When F trapped at a vacancy of Ta in TiTaN2 (I41/amd) (F next to 6 N and 2 Ta and 1 Ti, one Ti atom moved from its own site to a site of Ta, including the vacancy's formation, F taken from F2 gas, removed Ta referred to the pure element) is calculated with r2SCAN+rVV10 on rescaled r2SCAN geometries (remark: not checked against measurements; the real crystal is probably full of vacancies, unlike this ideal one), the E_sol (no ZPE) is -1.10 eV and the solution energy E_sol with r²SCAN ZPE is -1.05 eV.